Calculated properties

PBE0 run on α-Al2O3 (space group R-3c), carbon–chlorine defect pair (C(Al)–Cl(O)) (remark: C_Al–Cl_O(-2) can rearrange into a lower defect; C_Al–Cl_O(-2) has rearranged away from the named sites; C_Al–Cl_O can rearrange into a lower defect) finished: (0/2-) charge transition level above the VBM = 5.73 eV
r2SCAN+rVV10 run on TaIrSe4 (space group Cm) finished: hull distance = 10 meV/atom, E_coh = 5.20 eV per atom, ρ = 8.66 g/cm³, SOC-corrected formation energy = -0.733 eV per atom
r2SCAN with HSE06 band edges run on BaSiF6 (space group R-3m), interstitial F finished: unpaired-spin count for q = +1 = 0.00, unpaired-spin count for q = 0 = 1, unpaired-spin count for q = -1 = 0.00
r2SCAN with HSE06 band edges run on α-quartz-type BAsO4, boron interstitial (B(i)) finished: unpaired-spin count for q = +3 = 0.00, unpaired-spin count for q = +1 = 0.00, unpaired-spin count for q = 0 = 1, unpaired-spin count for q = -1 = 0.00